At the r2SCAN level, a free-standing (0001) nanofilm (thickness 4.1 nm) of osmium (P6₃/mmc) (19 ML thick) shows a relaxed interlayer distance between layers 1 and 2 from the top of 2.077 Å, a relaxed interlayer distance between layers 2 and 3 from the top of 2.159 Å and a relaxed interlayer distance between layers 3 and 4 from the top of 2.180 Å. At the r2SCAN level, a free-standing 1.76 nm thick (111) film of Rh (Fm-3m) (8 atomic layers, with 8 N atoms/nm² adsorbed in an ordered layer on the top face) (remark: magnetic here, unlike the bulk, perhaps spuriously; the adsorbed layer is unstable against desorbing as molecules) shows a relaxed interlayer distance between layers 1 and 2 from the top of 2.279 Å, a relaxed interlayer distance between layers 2 and 3 from the top of 2.180 Å and a relaxed interlayer distance between layers 3 and 4 from the top of 2.198 Å. According to r2SCAN, a free-standing (101̄0) nanofilm (thickness 0.56 nm) of palladium silicide (P6̄2m) (7 atomic layers, Pd termination top and bottom, bulk-truncated d12(Pd–Si) = 0.34 Å) has a relaxed interlayer distance between layers 1 and 2 from the top of 0.289 Å, a relaxed interlayer distance between layers 2 and 3 from the top of 0.250 Å and a relaxed interlayer distance between layers 3 and 4 from the top of 1.531 Å. At the r2SCAN level, a free-standing (001) nanofilm (thickness 0.39 nm) of molybdenum disilicide (I4/mmm) (3 atomic layers, Si termination top and bottom, bulk-truncated d12(Si–Mo) = 1.29 Å) (remark: the relaxation wasn't fully converged; magnetic here, unlike the bulk, perhaps spuriously) shows a relaxed interlayer distance between layers 1 and 2 from the top of 1.222 Å and a relaxed interlayer distance between layers 2 and 3 from the top of 1.222 Å. At the r2SCAN level, a free-standing (111) nanofilm (thickness 0.67 nm) of niobium (Im3̄m) (7 ML thick) (remark: magnetic here, unlike the bulk, perhaps spuriously) shows a relaxed interlayer distance between layers 1 and 2 from the top of 0.689 Å, a relaxed interlayer distance between layers 2 and 3 from the top of 0.847 Å and a relaxed interlayer distance between layers 3 and 4 from the top of 1.011 Å. According to PBEsol, a free-standing (111) nanofilm (thickness 1.22 nm) of cobalt aluminide (Pm3̄m) (15 atomic planes thick, aluminum outermost on each side) has a relaxed interlayer distance between layers 1 and 2 from the top of 0.882 Å, a relaxed interlayer distance between layers 2 and 3 from the top of 0.651 Å and a relaxed interlayer distance between layers 3 and 4 from the top of 0.934 Å. According to r2SCAN, a free-standing (110) nanofilm (thickness 1.36 nm) of iridium (Fm3̄m) (10 ML thick) has a relaxed interlayer distance between layers 1 and 2 from the top of 1.172 Å, a relaxed interlayer distance between layers 2 and 3 from the top of 1.448 Å and a relaxed interlayer distance between layers 3 and 4 from the top of 1.350 Å. According to r2SCAN, a free-standing 3.05 nm thick (110) film of NiSi2 (Fm-3m) (16 atomic layers) has a relaxed interlayer distance between layers 1 and 2 from the top of 1.895 Å, a relaxed interlayer distance between layers 2 and 3 from the top of 1.912 Å and a relaxed interlayer distance between layers 3 and 4 from the top of 1.893 Å. At the r2SCAN level, a free-standing 3.05 nm thick (110) film of Ag (Fm-3m) (21 atomic layers) shows a relaxed interlayer distance between layers 1 and 2 from the top of 1.325 Å, a relaxed interlayer distance between layers 2 and 3 from the top of 1.512 Å and a relaxed interlayer distance between layers 3 and 4 from the top of 1.435 Å. At the r2SCAN level, a free-standing (110) nanofilm (thickness 0.7 nm) of tantalum (Im3̄m) (3-atomic-layer slab, ordered Cl adsorption on the top side at a coverage of 6.5 × 10¹⁴ atoms/cm²) shows a relaxed interlayer distance between layers 1 and 2 from the top of 2.286 Å and a relaxed interlayer distance between layers 2 and 3 from the top of 2.246 Å. At the r2SCAN level, a free-standing 1.06 nm thick (110) film of IrAl (Pm-3m) (5 atomic layers) shows a relaxed interlayer distance between layers 1 and 2 from the top of 2.135 Å, a relaxed interlayer distance between layers 2 and 3 from the top of 2.107 Å and a relaxed interlayer distance between layers 3 and 4 from the top of 2.107 Å. According to r2SCAN, a free-standing 1.1 nm thick (100) film of CoSi (P213) (20 atomic layers, both faces Co/Si-terminated and cut 1.32 Å above the next Co/Si layer) (remark: magnetic here, unlike the bulk, perhaps spuriously) has a relaxed interlayer distance between layers 1 and 2 from the top of 0.151 Å, a relaxed interlayer distance between layers 2 and 3 from the top of 1.188 Å and a signed vertical separation of layers 3 and 4 from the top after relaxation (negative: layers swapped) of -0.069 Å.